Simulation summary

Within r2SCAN, Hf on Zn's site in wurtzite ZnO in P63mc (in its lowest form at each charge) (remark: not checked against measurements) is found to have a relaxation volume ΔV<sub>rel</sub> of the +2 charge state, Fermi energy at the valence band edge of 12.8 Å3, a trace of the relaxation volume tensor for q = +2, E<sub>F</sub> at the CBM of 16.1 Å3, a slope of defect formation energy vs. (001) biaxial tensile strain, charge state +2, Fermi level at VBM of -184 meV/% and a dE_f/dε (uniaxial stress ∥ [100], tensile ε > 0, q = +2, E<sub>F</sub> = E<sub>VBM</sub>) of -48 meV/%.
C on N's site next to a vacancy of B in BN in F-43m (in its lowest form at each charge) was studied in r2SCAN (remark: not checked against measurements), where its Ω<sub>rel</sub> at q = 0 equals 2.5 Å3, its rate of change of formation energy with (001) in-plane biaxial tensile strain at charge 0 equals -96 meV/%, its strain sensitivity of the defect formation energy under [110] uniaxial tensile stress, signed minimum over orientations (q = 0) equals -79 meV/% and its maximum ∂E<sub>form</sub>/∂ε over orientations, uniaxial tension along [110] with lateral relaxation, charge state 0 equals -18 meV/%.
Within HSE06, interstitial C in β-Ga2O3 in C2/m (in its lowest form at each charge) (remark: not checked against measurements) is found to have a relaxation volume ΔV<sub>rel</sub> of the +4 charge state, Fermi energy at the valence band edge of 14.6 Å3, a trace of the relaxation volume tensor for q = +4, E<sub>F</sub> at the CBM of 44.2 Å3, a slope of defect formation energy vs. (001) biaxial tensile strain, charge state +4, Fermi level at VBM of -131 meV/% and a dE_f/dε (uniaxial stress ∥ [100], tensile ε > 0, q = +4, E<sub>F</sub> = E<sub>VBM</sub>) of 60 meV/%.
Within DD-r²SCAN, Co<sub>Al</sub> in wurtzite AlN (in its lowest form at each charge) (remark: not checked against measurements) is found to have an Ω<sub>rel</sub> at q = 0 of 1.9 Å3, a rate of change of formation energy with (001) in-plane biaxial tensile strain at charge 0 of -42 meV/%, a strain sensitivity of the defect formation energy under [100] uniaxial tensile stress, signed minimum over orientations (q = 0) of -19 meV/% and a maximum ∂E<sub>form</sub>/∂ε over orientations, uniaxial tension along [100] with lateral relaxation, charge state 0 of -7 meV/%.
Ni on Ti's site in TiSi2 in Fddd (with a the shortest axis and c the longest) was studied in r2SCAN, where its relaxation volume V<sub>rel</sub> calculated with a supercell of 192 lattice sites equals -5.6 Å3, its separation between the defect atom and its nearest Si neighbour equals 2.49 Å and its Bader charge of the Ni defect atom equals -0.16 e.
Within HSE06, Tc<sub>i</sub> in diamond cubic Si (in its lowest form at each charge) is found to have an Ω<sub>rel</sub> at q = 0 of 1.1 Å3, a biaxial strain coefficient of the defect formation energy ((001) plane, tensile positive), lowest value over all orientations, charge state 0 of -23 meV/%, an upper bound over defect orientations of the formation energy change per unit tensile biaxial strain in the (001) plane, defect charge 0 of -1 meV/%, a strain sensitivity of the defect formation energy under [110] uniaxial tensile stress, signed minimum over orientations (q = 0) of -11 meV/% and a maximum ∂E<sub>form</sub>/∂ε over orientations, uniaxial tension along [110] with lateral relaxation, charge state 0 of 0 meV/%.
K<sub>i</sub> in 4H-SiC (in the lowest form on its migration path) was studied in r2SCAN (remark: depends on the cell's size; not checked against measurements), where its relaxation volume ΔV<sub>rel</sub> of the +1 charge state, Fermi energy at the valence band edge equals 20.2 Å3 and its trace of the relaxation volume tensor for q = +1, E<sub>F</sub> at the CBM equals 20.6 Å3.
Within r2SCAN, V<sub>W</sub> in W in Im-3m is found to have a relaxation volume V<sub>rel</sub> calculated with a supercell of 216 lattice sites of -6.0 Å3 and a vacancy-to-nearest-W distance of 2.72 Å.
Sb on Zr's site in monoclinic ZrO2 in P21/c (in its lowest form at each charge) was studied in HSE06 (remark: not checked against measurements), where its relaxation volume ΔV<sub>rel</sub> of the +1 charge state, Fermi energy at the valence band edge equals -0.1 Å3, its trace of the relaxation volume tensor for q = +1, E<sub>F</sub> at the CBM equals -0.6 Å3, its slope of defect formation energy vs. (001) biaxial tensile strain, charge state +1, Fermi level at VBM equals 135 meV/% and its dE_f/dε (uniaxial stress ∥ [100], tensile ε > 0, q = +1, E<sub>F</sub> = E<sub>VBM</sub>) equals 41 meV/%.
Sb<sub>Cu</sub> in fcc Cu was studied in r2SCAN (remark: the same calculation in PBEsol missed its lab check), where its relaxation volume equals 11.6 Å3, its slope of the defect formation energy versus biaxial strain in the (111) plane (tensile positive) equals -152 meV/% and its strain derivative of the defect formation energy under uniaxial tension along [100] equals -20 meV/%.
Within r2SCAN, a Cl substitutional on Al in tetragonal Al3Ta in I4/mmm, tetragonal (2b sublattice of Al, Strukturbericht D0_22) is found to have a relaxation volume V<sub>rel</sub> calculated with a supercell of 256 lattice sites of 8.8 Å3, a separation between the defect atom and its nearest Ta neighbour of 2.50 Å, a displacement of the Cl defect atom from its site center of 0.46 Å and a Bader charge of the Cl defect atom of -0.99 e.
The H<sub>i</sub>-C<sub>As</sub> complex in zinc-blende BAs (in its lowest form at each charge) was studied in r2SCAN (remark: not checked against measurements), where its relaxation volume ΔV<sub>rel</sub> of the -1 charge state, Fermi energy at the valence band edge equals -7.2 Å3, its trace of the relaxation volume tensor for q = -1, E<sub>F</sub> at the CBM equals -6.0 Å3, its slope of defect formation energy vs. (001) biaxial tensile strain, charge state -1, Fermi level at VBM equals 97 meV/%, its strain derivative of the defect formation energy for uniaxial stress along [110] (tensile strain positive), charge state -1, E<sub>F</sub> at the VBM, minimum over defect orientations equals -27 meV/% and its max. dE_f/dε over orientations (uniaxial stress ∥ [110], tensile ε > 0, q = -1, E<sub>F</sub> = E<sub>VBM</sub>) equals 122 meV/%.
Within DD-r²SCAN, Mg on Hf's site in HfZrO4 in Pc (an ordered alloy, in its lowest form at each charge) (remark: not checked against measurements) is found to have a relaxation volume ΔV<sub>rel</sub> of the -1 charge state, Fermi energy at the valence band edge of 1.3 Å3 and a trace of the relaxation volume tensor for q = -1, E<sub>F</sub> at the CBM of -0.9 Å3.
Ge<sub>Au</sub> in Au in Fm-3m was studied in r2SCAN, where its relaxation volume V<sub>rel</sub> calculated with a supercell of 216 lattice sites equals 0.7 Å3, its separation between the defect atom and its nearest Au neighbour equals 2.91 Å and its Bader charge of the Ge defect atom equals 0.50 e.
Within r2SCAN, Zn<sub>i</sub> in hexagonal La<sub>2</sub>O<sub>3</sub> in P-3m1 (in the lowest form on its migration path) (remark: not checked against measurements) is found to have an Ω<sub>rel</sub> at q = 0 of 12.3 Å3.
The V<sub>O</sub>-V<sub>Al</sub> complex in theta-Al<sub>2</sub>O<sub>3</sub> in C2/m (in its lowest form at each charge) was studied in r2SCAN (remark: not checked against measurements), where its relaxation volume ΔV<sub>rel</sub> of the -1 charge state, Fermi energy at the valence band edge equals -2.6 Å3, its trace of the relaxation volume tensor for q = -1, E<sub>F</sub> at the CBM equals -9.8 Å3, its slope of defect formation energy vs. (001) biaxial tensile strain, charge state -1, Fermi level at VBM equals 191 meV/% and its dE_f/dε (uniaxial stress ∥ [100], tensile ε > 0, q = -1, E<sub>F</sub> = E<sub>VBM</sub>) equals -15 meV/%.
Within PBEsol, Rh<sub>Ni</sub> in fcc Ni (remark: the same calculation in RPBE missed its lab check) is found to have a relaxation volume of 4.0 Å3, a slope of the defect formation energy versus biaxial strain in the (111) plane (tensile positive) of -80 meV/% and a strain derivative of the defect formation energy under uniaxial tension along [100] of -16 meV/%.
Within DD-r²SCAN, the H<sub>i</sub>-N<sub>C</sub> complex in cubic diamond (C) (in its lowest form at each charge) is found to have an Ω<sub>rel</sub> at q = 0 of 4.6 Å3, a rate of change of formation energy with (001) in-plane biaxial tensile strain at charge 0 of -241 meV/%, a strain sensitivity of the defect formation energy under [110] uniaxial tensile stress, signed minimum over orientations (q = 0) of -263 meV/% and a maximum ∂E<sub>form</sub>/∂ε over orientations, uniaxial tension along [110] with lateral relaxation, charge state 0 of 25 meV/%.
Within HSE06, interstitial N in rhombohedral LaAlO3 in R-3c (in the lowest form on its migration path) (remark: rough, as the host's stress is far from linear; a rival form or path lies close; not checked against measurements) is found to have a relaxation volume ΔV<sub>rel</sub> of the -1 charge state, Fermi energy at the valence band edge of 15.7 Å3 and a trace of the relaxation volume tensor for q = -1, E<sub>F</sub> at the CBM of 17.2 Å3.
Within DD-r²SCAN, Cr on Hf's site in monoclinic HfO2 in P21/c (in its lowest form at each charge) (remark: not checked against measurements) is found to have an Ω<sub>rel</sub> at q = 0 of -3.8 Å3.
Within PBEsol, C<sub>N</sub> in θ-TaN (remark: not checked against measurements) is found to have a relaxation volume of 1.4 Å3, a slope of the defect formation energy versus biaxial strain in the (001) plane (tensile positive) of -64 meV/% and a strain derivative of the defect formation energy under uniaxial tension along [100] of -23 meV/%.
Re<sub>Ga</sub> in InGaZnO<sub>4</sub> in P2/m (with its cations ordered, in its lowest form at each charge) was studied in HSE06 (remark: not checked against measurements), where its relaxation volume ΔV<sub>rel</sub> of the +2 charge state, Fermi energy at the valence band edge equals 11.1 Å3 and its trace of the relaxation volume tensor for q = +2, E<sub>F</sub> at the CBM equals 18.5 Å3.
Carbon diffusing interstitially in Ti<sub>2</sub>N in P4<sub>2</sub>/mnm (at rest C takes a site of N and pushes that atom out, at the highest saddle for diffusion in three dimensions, C next to 3 Ti, host N displaced off the lattice sites) was studied in r2SCAN (remark: rough, from a coarse k-mesh), where its relaxation volume equals 7.5 Å3.
Within HSE06, W<sub>Ge</sub> in rutile GeO<sub>2</sub> (in its lowest form at each charge) (remark: not checked against measurements) is found to have a relaxation volume ΔV<sub>rel</sub> of the +2 charge state, Fermi energy at the valence band edge of 7.1 Å3, a trace of the relaxation volume tensor for q = +2, E<sub>F</sub> at the CBM of 24.0 Å3, a slope of defect formation energy vs. (001) biaxial tensile strain, charge state +2, Fermi level at VBM of -137 meV/% and a dE_f/dε (uniaxial stress ∥ [100], tensile ε > 0, q = +2, E<sub>F</sub> = E<sub>VBM</sub>) of -38 meV/%.
Within DD-r²SCAN, Al<sub>In</sub> in bixbyite In<sub>2</sub>O<sub>3</sub> (in its lowest form at each charge) (remark: not checked against measurements) is found to have an Ω<sub>rel</sub> at q = 0 of -11.5 Å3, a rate of change of formation energy with (001) in-plane biaxial tensile strain at charge 0 of 132 meV/%, a strain sensitivity of the defect formation energy under [110] uniaxial tensile stress, signed minimum over orientations (q = 0) of 35 meV/% and a maximum ∂E<sub>form</sub>/∂ε over orientations, uniaxial tension along [110] with lateral relaxation, charge state 0 of 55 meV/%.
Within DD-r²SCAN, Li on Mg's site in MgO in Fm-3m (in its lowest form at each charge) (remark: not checked against measurements) is found to have a relaxation volume ΔV<sub>rel</sub> of the +1 charge state, Fermi energy at the valence band edge of 2.7 Å3 and a trace of the relaxation volume tensor for q = +1, E<sub>F</sub> at the CBM of 13.1 Å3.
Pd<sub>Ag</sub> in 3C-Ag was studied in r2SCAN (remark: the same calculation in PBEsol missed its lab check), where its relaxation volume equals -3.1 Å3, its slope of the defect formation energy versus biaxial strain in the (111) plane (tensile positive) equals 22 meV/% and its strain derivative of the defect formation energy under uniaxial tension along [100] equals 3 meV/%.
Within r2SCAN, P<sub>i</sub> in Ru in P6<sub>3</sub>/mmc is found to have a relaxation volume V<sub>rel</sub> calculated with a supercell of 216 lattice sites of 19.0 Å3, a separation between the defect atom and its nearest Ru neighbour of 2.14 Å and a Bader charge of the P defect atom of 0.11 e.
In on Al's site in L12 Al3Sc in Pm-3m was studied in r2SCAN (remark: not checked against measurements), where its relaxation volume equals 6.9 Å3, its lower bound over defect orientations of the formation energy change per unit tensile biaxial strain in the (001) plane equals -73 meV/%, its (dE_f/dε_∥)_max over orientations, (001) biaxial strain, tension positive equals -61 meV/%, its lowest slope of formation energy vs. tensile strain among defect orientations, uniaxial stress along [100] equals -30 meV/% and its rate of change of the formation energy with uniaxial-stress tensile strain along [100], highest value over orientations equals -20 meV/%.
Al<sub>Y</sub> in cubic Y<sub>2</sub>O<sub>3</sub> in Ia-3 (in its lowest form at each charge) was studied in r2SCAN (remark: not checked against measurements), where its Ω<sub>rel</sub> at q = 0 equals -13.2 Å3, its biaxial strain coefficient of the defect formation energy ((001) plane, tensile positive), lowest value over all orientations, charge state 0 equals 92 meV/%, its upper bound over defect orientations of the formation energy change per unit tensile biaxial strain in the (001) plane, defect charge 0 equals 137 meV/%, its strain sensitivity of the defect formation energy under [110] uniaxial tensile stress, signed minimum over orientations (q = 0) equals 9 meV/% and its maximum ∂E<sub>form</sub>/∂ε over orientations, uniaxial tension along [110] with lateral relaxation, charge state 0 equals 65 meV/%.
Within r2SCAN, Ni vacancy in Ni5Al3 in Cmmm (the 4h Ni site, with the a axis shorter than b) is found to have a relaxation volume V<sub>rel</sub> calculated with a supercell of 192 lattice sites of -3.4 Å3 and a vacancy-to-nearest-Al distance of 2.18 Å.
Within PBEsol, Nb<sub>Co</sub> in CaF2-type CoSi<sub>2</sub> (remark: not checked against measurements) is found to have a relaxation volume of 12.4 Å3, a lower bound over defect orientations of the formation energy change per unit tensile biaxial strain in the (001) plane of -376 meV/%, a (dE_f/dε_∥)_max over orientations, (001) biaxial strain, tension positive of 13 meV/%, a lowest slope of formation energy vs. tensile strain among defect orientations, uniaxial stress along [100] of -117 meV/% and a rate of change of the formation energy with uniaxial-stress tensile strain along [100], highest value over orientations of 125 meV/%.